## yttrium at the Σ7 (213̄0)[0001] symmetric tilt grain boundary in hcp ruthenium, solute on the Ru site 2.7 Å away from the interface plane, boundary area of 0.61 nm² per solute atom
DFT (r2SCAN) results
remark: this method missed its lab check
segregation energy relative to a substitutional site in bulk Ru (negative = favorable segregation): -2.36 eV